1. Ba8PdAu2P (P2/m): r²SCAN E_form -0.6 eV per atom